When Cd3PbS4 in Pm-3m is calculated with MACE-MPA-0 (machine-learned potential) (remark: doubtful: the cell and its end members may not have kept one structure), the alloy formation enthalpy from the Fm-3m parent compounds PbS and CdS is 45.04 meV atom⁻¹.